First-principles data

Task: estimate the r²SCAN result for InGa3AsBi3 (Amm2) (remark: without LO-TO splitting).
Answer: highest phonon wavenumber at q = 0 (without LO–TO splitting) 214 1/cm

Task: estimate the PBEsol result for TlNaTeBr4Cl2 (C2) (remark: without LO-TO splitting).
Answer: highest phonon wavenumber at q = 0 (without LO–TO splitting) 239 1/cm

Task: estimate the PBEsol result for ZrAuZn4 (P6/mmm) (+1.6% biaxial strain in the (11-20) plane) (remark: without LO-TO splitting).
Answer: highest phonon wavenumber at q = 0 (without LO–TO splitting) 226 1/cm

Q: What does PBEsol give for the rubidium yttrium chloride Rb3YCl6 (R-3) (lattice fixed to that of Rb3YBr6) (remark: without LO-TO splitting)?
A: The highest phonon wavenumber at q = 0 (without LO–TO splitting) is 239 1/cm.

Q: What does r²SCAN give for the Y-Ru-Cu compound YRuCu (Imma) (+2% (001) biaxial strain, out-of-plane dimension fixed) (remark: without LO-TO splitting)?
A: The highest phonon wavenumber at q = 0 (without LO–TO splitting) is 227 1/cm.

Task: estimate the PBEsol result for the lithium yttrium rhodium antimonide LiYRhSb (F-43m) (remark: without LO-TO splitting).
Answer: highest phonon wavenumber at q = 0 (without LO–TO splitting) 345 1/cm

Task: estimate the r²SCAN result for CdHfF6 (Fm-3m) (at 16 GPa) (remark: without LO-TO splitting).
Answer: highest phonon wavenumber at q = 0 (without LO–TO splitting) 806 1/cm

Q: What does r²SCAN give for MgGa2Se3Te (P1) (remark: without LO-TO splitting)?
A: The highest phonon wavenumber at q = 0 (without LO–TO splitting) is 278 1/cm.

Task: estimate the PBEsol result for BeZnSe2 (P3m1) (remark: without LO-TO splitting).
Answer: highest phonon wavenumber at q = 0 (without LO–TO splitting) 506 1/cm

Q: What does PBEsol give for In3CuCl4 (I-42m) (remark: without LO-TO splitting)?
A: The highest phonon wavenumber at q = 0 (without LO–TO splitting) is 235 1/cm.

Task: estimate the PET-OMat-S (machine-learned potential) result for In4GaP2Sb3 (R3m) (remark: without LO-TO splitting).
Answer: highest phonon wavenumber at q = 0 (without LO–TO splitting) 291 1/cm

Q: What does HISS give for PdSbAs (Pmn21) (remark: without LO-TO splitting)?
A: The highest phonon wavenumber at q = 0 (without LO–TO splitting) is 243 1/cm.

Task: estimate the SevenNet-l3i5 (machine-learned potential) result for the potassium silver chloride K4AgCl5 (R-3m) (remark: without LO-TO splitting).
Answer: highest phonon wavenumber at q = 0 (without LO–TO splitting) 187 1/cm

Task: estimate the r²SCAN result for the magnesium nickel gold nitride MgNi2AuN (P4/mmm) (remark: without LO-TO splitting).
Answer: highest phonon wavenumber at q = 0 (without LO–TO splitting) 638 1/cm

Task: estimate the PBEsol result for the Mg-Al compound MgAl (Pm-3m) (remark: without LO-TO splitting).
Answer: highest phonon wavenumber at q = 0 (without LO–TO splitting) 268 1/cm

Task: estimate the r²SCAN result for MnCoPtNi (Pmmm) (+1.5% biaxial strain in the (001) plane) (remark: without LO-TO splitting).
Answer: highest phonon wavenumber at q = 0 (without LO–TO splitting) 261 1/cm

Task: estimate the MACE-MPA-0 (machine-learned potential) result for the Mo-Ir-Rh compound Mo2IrRh (P4/mmm) ((001)-plane biaxial strain: +1.6%) (remark: without LO-TO splitting).
Answer: highest phonon wavenumber at q = 0 (without LO–TO splitting) 138 1/cm

Q: What does MACE-MPA-0 (machine-learned potential) give for the lanthanum cobalt nickel oxide La2CoNiO6 (R-3) ([11-20], [1-100] shear strain component = +2.4%) (remark: without LO-TO splitting)?
A: The highest phonon wavenumber at q = 0 (without LO–TO splitting) is 392 1/cm.

Task: estimate the PBEsol result for AgSbAs2 (I-42d) (remark: without LO-TO splitting).
Answer: highest phonon wavenumber at q = 0 (without LO–TO splitting) 206 1/cm

Q: What does r²SCAN give for the Hg-Al compound Hg2Al (P2_1/m) (lattice fixed to that of Ag2Al) (remark: without LO-TO splitting)?
A: The highest phonon wavenumber at q = 0 (without LO–TO splitting) is 376 1/cm.

Q: What does HSE06 give for the Hf-Mo compound Hf2Mo (Cmcm) (remark: without LO-TO splitting)?
A: The highest phonon wavenumber at q = 0 (without LO–TO splitting) is 209 1/cm.

Q: What does PBEsol give for Ag2Zn2AlGaTe6 (P1) (at 1.5 GPa) (remark: without LO-TO splitting)?
A: The highest phonon wavenumber at q = 0 (without LO–TO splitting) is 332 1/cm.

Task: estimate the PBEsol result for Ti2NbV2Fe (C2/m) (-3% biaxial strain in the (100) plane) (remark: without LO-TO splitting).
Answer: highest phonon wavenumber at q = 0 (without LO–TO splitting) 407 1/cm

Q: What does r²SCAN give for the iron aluminum silicide Fe2AlSi (P4/mmm) ((100)-plane biaxial strain: -3.6%) (remark: without LO-TO splitting)?
A: The highest phonon wavenumber at q = 0 (without LO–TO splitting) is 457 1/cm.